First-principles data

r2SCAN predicts that ordered HgSe₀.₆Te₀.₄ [C2/m] has a mean distance d_avg of the 6 nearest atoms from the Hg site of 2.955 Å.
r2SCAN gives HgPb₅Te₆ [C2/m] a mean distance d_avg of the 6 nearest atoms from the Hg site of 3.142 Å.